amorphous InGaZnO4 with a low mass density of 5.53 g cm⁻³, Ga atom (bonded to 4 O; 3.44 Å from the defect) at interstitial H (charge +1; as a hydroxyl; nearest metals Zn at 2.3 Å, Ga at 2.4 Å, Zn at 2.8 Å, Zn at 2.9 Å and Zn at 3.1 Å) by DFT-r2SCAN (remark: not checked against measurements; a learned potential made the glass; without the cell's charged background, about 0.2 eV higher per unit of positive charge; with the core hole its sign may differ) → initial-state Ga 1s binding-energy shift (relative to its element's mean in the defect-free film) 0.07 eV, initial-state Ga 1s binding-energy shift (relative to the same atom without the defect) 0.05 eV